According to r²SCAN, BeCdHgSe3 [Cm] has a volume per atom of 24.6 Å³ per atom.

According to vdW-DF3-opt1, CrAs2 (chromium diarsenide) [P-6m2] has a volume per atom of 17.1 Å³ per atom.